With DFT (LDA), we obtain for BSi$_{2}$As in I$\bar{4}$2d a shear modulus (Hill average) of 86.31 GPa, a Young's modulus (Hill average) of 207.5 GPa, an elastic constant C11 of 205.2 GPa, an elastic constant C12 of 71.07 GPa, an elastic constant C13 of 73.65 GPa and an elastic constant C33 of 198.7 GPa.
With PET-OMAD-S (machine-learned potential), we obtain for ordered BeSe$_{0.25}$Te$_{0.75}$ in P$\bar{4}$m2 a shear modulus (Hill average) of 41.56 GPa, a Young's modulus (Hill average) of 102.1 GPa, an elastic constant C11 of 124.5 GPa, an elastic constant C12 of 21.90 GPa, an elastic constant C13 of 42.50 GPa and an elastic constant C33 of 101.6 GPa.
With PET-OMat-S (machine-learned potential), we obtain for MgLu$_{2}$Ag in Fm$\bar{3}$m a shear modulus (Hill average) of 29.20 GPa, a Young's modulus (Hill average) of 74.43 GPa, an elastic constant C11 of 82.97 GPa, an elastic constant C12 of 41.12 GPa, an elastic constant C44 of 36.49 GPa and a Poisson's ratio (Hill average) of 0.275.
With PET-OMat-S (machine-learned potential), we obtain for AuAg$_{2}$Sn in I$\bar{4}$m2 a shear modulus (Hill average) of 14.57 GPa, a Young's modulus (Hill average) of 41.14 GPa, an elastic constant C11 of 96.13 GPa, an elastic constant C12 of 57.53 GPa, an elastic constant C13 of 74.12 GPa and an elastic constant C33 of 100.6 GPa.